Calculated properties

Crystal & System & Method & Remark & E$_{initial}$ w.r.t. isolated dangling bond (q = 0) + H$_2$(g) + hole at the Si$_{0.75}$Ge$_{0.25}$ VB edge [eV] & E(TS) − E(neutral DB) − E(H$_2$, gas) − E(hole at Si$_{0.75}$Ge$_{0.25}$ VBM) [eV] & Energy of the final configuration relative to an isolated uncharged dangling bond, H$_2$ in vacuum and a hole at the valence-band maximum of Si$_{0.75}$Ge$_{0.25}$ [eV] \\
\hline
a Si dangling bond (backed by two Si and one O) near the interface of SiO2 on Si0.75Ge0.25(001) strained to Si & 0.7 Å into the Si0.75Ge0.25 from interface 2, total charge +1, reaction: Si-H + H in a bond of the channel → bare Si + H2 & HSE & one path at one site in one model; the H2 is bound to the site; this method missed its lab check & -0.23 & 0.88 & 0.14 \\